First-principles data

- GaAlInP3 (P3m1, trigonal), (11-20) face, 7.9 Å thick layer: HSE06 computed lowest direct bandgap 2.315 eV
- InAl4P3As2 (R3m), (11-20) surface, 4.0 Å film: PBE computed lowest direct bandgap 2.191 eV